Compound	Symmetry	Case	Theory	Distance from the F atom to its nearest neighbour, O (charge -1) [Å]
rutile tin(IV) oxide	-	interstitial fluorine atom (F_i)	DD-RSH-CAM	2.29
hexagonal lanthanum(III) oxide	#164	interstitial fluorine atom (F_i)	DD-RSH-CAM	2.57